{"formula": "SrPt3O4", "sg": "Pm-3n", "xc": "Meep, on r2SCAN", "wire-grid extinction ratio (ER) at λ = 365 nm [dB]": 20.0, "WGP transmittance at 365 nm [%]": 66}
{"formula": "Li2Ti3Sb3", "sg": "P63/mcm", "case": "(0001)-oriented surface", "xc": "DFT (r2SCAN)", "specific surface energy [J/m2]": 0.49}
{"formula": "TaMn2 Laves phase", "xc": "DFT (r2SCAN)", "magnetic moment [μ_B/atom]": 0.00}
{"formula": "beta-Zn3(PO4)2", "sg": "P21/c", "xc": "r2SCANh", "magnetic moment [μ_B/atom]": 0.00}
{"formula": "Y3InTe2", "sg": "Immm", "xc": "r2SCAN+rVV10", "degree of current spin polarization (negative when minority-spin dominated) [%]": 0.00, "√⟨v_F²⟩ [10⁵ m/s]": 5.73, "lowest plasma frequency ω_p along any direction [eV]": 2.08, "bulk resistivity times mean free path, ρ_0λ [10⁻¹⁶ Ω m²]": 44.4, "resistivity times electron mean free path along the axis where the product is smallest [10⁻¹⁶ Ω m²]": 37.5, "(ρλ)_max (worst axis) [10⁻¹⁶ Ω m²]": 62.6}
{"formula": "ScTi2W3C6", "sg": "R3m", "xc": "DFT (PBEsol)", "crystallographic density D_x [g/cm³]": 10.31, "E_hull (compound itself excluded from the hull) [meV/atom]": 20, "electronic density of states at the Fermi level N(E_F) [per eV per atom]": 0.22}
{"formula": "Ti7N", "sg": "R-3", "xc": "DFT (r2SCAN)", "theoretical energy band gap [eV]": 0.00}
{"formula": "Nb6SiSb", "sg": "F4132", "xc": "DFT (r2SCAN)", "modulus of elasticity in shear [GPa]": 83, "modulus of elasticity in tension [GPa]": 216}
{"formula": "Sc4Ru3Al", "sg": "Im-3m", "xc": "DFT (r2SCAN)", "crystallographic density D_x [g/cm³]": 6.24, "E_hull (compound itself excluded from the hull) [meV/atom]": 57, "cohesion energy [eV atom⁻¹]": 5.39, "electronic density of states at the Fermi level N(E_F) [per eV per atom]": 0.59}
{"formula": "Tl2Nb2O7", "sg": "Ima2", "xc": "a learned potential, on a structure that the potential relaxed and DFT didn't", "V_MLIP (MLIP-relaxed geometry, not DFT-relaxed) [A^3/atom]": 13.66, "E_f (MLIP energy and geometry, not DFT-relaxed) [eV atom⁻¹]": -2.118, "machine-learned force field energy above the hull of competing phases (MLFF-optimised geometry, not optimised by DFT) [meV/atom]": 28}
{"formula": "ZrNbO3N", "sg": "P21/c", "case": "gap: G0W0, wavelength: 589, thickness: 500", "xc": "r2SCAN with independent particles and G0W0's gap, at long wavelengths", "static refractive index in the independent-particle approximation": 2.53, "Δn(ω→0) in the IPA": 0.144}
{"formula": "Zr4Au2B", "sg": "Fd-3m", "case": "(311)-oriented surface", "xc": "DFT (PBEsol)", "specific surface energy [J/m2]": 1.95}
{"formula": "Li4InGa3Te8", "sg": "P-4", "xc": "Meep, on r2SCAN+rVV10 with the gap of HSE06", "wire-grid extinction ratio (ER) at λ = 248 nm [dB]": 62.0, "WGP transmittance at 248 nm [%]": 41}
{"formula": "WBO3", "sg": "R-3c", "xc": "r2SCAN+U", "magnetic moment [μ_B/atom]": 0.00}
{"formula": "Cs4Hg3Zn3Ge2Se12", "sg": "C2/c", "xc": "hybrid DFT (HSE06)", "theoretical direct band gap [eV]": 1.89}
{"formula": "RbInAs4", "sg": "C2", "case": "temperature: 600, bands: hse06, carriers: electrons, doping: 19", "xc": "r2SCAN's bands fitted to HSE06's (with spin-orbit coupling)", "E_g of the adopted band structure in HSE06 with spin-orbit interaction [eV]": 1.74}
{"formula": "CoVO4", "sg": "P43", "xc": "r2SCAN+U", "formation energy from the elements [eV atom⁻¹]": -1.78}
{"formula": "Ca3InO2", "sg": "P63/mmc", "xc": "r2SCAN, for the best-conducting or the mean polarisation", "ħω at interband Im ε = 1 (best-conducting or mean polarization) [eV]": 0.83}
{"formula": "Li2In4AlAs3Se4", "sg": "I-4m2", "xc": "r2SCAN+rVV10", "bulk modulus B [GPa]": 46}
{"formula": "Cu4Ti11S24", "sg": "P-1", "case": "no spin", "xc": "hybrid DFT (HSE06)", "theoretical direct band gap [eV]": 0.66, "crystallographic density D_x [g/cm³]": 3.42}
{"formula": "SnB12Cl12", "sg": "Cm", "xc": "DFT (r2SCAN)", "crystallographic density D_x [g/cm³]": 2.10, "cohesion energy [eV atom⁻¹]": 4.56}
{"formula": "Re2AlB2", "sg": "Cmmm", "xc": "r2SCAN+rVV10, with independent particles", "film k at 193 nm": 2.15, "real part of the film's complex refractive index at 193 nm": 2.77, "layer thickness d (OD = 3, λ = 193 nm) [nm]": 47}
{"formula": "Sn4As3Se", "sg": "I4/mmm", "case": "(105)-oriented surface", "xc": "DFT (PBEsol)", "specific surface energy [J/m2]": 0.48}
{"formula": "Er2GaSi", "sg": "Pmc21", "xc": "r2SCAN+rVV10", "formation energy from the elements [eV atom⁻¹]": -0.86}
{"formula": "Cd2GaC", "sg": "P-31m", "xc": "DFT (r2SCAN)", "average volume per atom [A^3/atom]": 18.6}
{"formula": "K2Mn4FeAlO12", "sg": "C2/m", "xc": "r2SCAN+U", "bulk modulus B [GPa]": 68}
{"formula": "Al4SnGeTe2", "sg": "I-42m", "case": "wavelength: 248", "xc": "HSE06 with independent particles, at long wavelengths", "long-wavelength refractive index (HSE06-IPA)": 3.12, "static birefringence Δn (HSE06, IPA)": 0.017}
{"formula": "TaCu3", "sg": "P4/mmm", "xc": "DFT (r2SCAN)", "modulus of elasticity in shear [GPa]": 48, "modulus of elasticity in tension [GPa]": 133}
{"formula": "wurtzite-derived CdSnN2", "xc": "r2SCAN+rVV10", "formation energy from the elements [eV atom⁻¹]": 0.05}
{"formula": "LiMnAlF6", "sg": "P321", "case": "temperature: 300", "xc": "Boltzmann equation in r2SCAN+U", "mean phonon Γ/ω at 300 K (r2SCAN+U BTE) [%]": 3.56, "coherence fraction κ_C/κ_L at 300 K (r2SCAN+U, BTE) [%]": 22.12}
{"formula": "LuSe2", "sg": "P21/c", "xc": "DFT (r2SCAN)", "remark": "only rough, in a semimetal", "intermediate-to-maximum principal plasma frequency ratio": 0.76}
{"formula": "Li2Ag4Te2Se", "sg": "P-3m1", "xc": "r2SCAN+D4", "average volume per atom [A^3/atom]": 22.9}